First-principles data

r2SCAN gives an In atom (neighbours O at 2.07, 2.07, 2.12 and 2.17 Å; H at 1.88 Å; nearest metal In at 3.14 Å; 1.88 Å from the defect) at an O vacancy holding one H (charge +1; as H on metal; the missing O was bonded to 3 In; nearest metals In at 2.1 Å, In at 2.2 Å, In at 2.5 Å, Zn at 3.1 Å and Zn at 3.1 Å) in amorphous ternary oxide containing indium and zinc in a mole ratio of 2 to 1 (remark: not checked against measurements; a learned potential made the glass; without the cell's charged background, about 0.2 eV higher per unit of positive charge; with the core hole its sign may differ) an initial-state ΔBE(In 1s) vs. the In mean in the defect-free film of 0.06 eV and a ΔE_B(In 1s, initial state) with respect to the same site in the defect-free cell of 0.42 eV.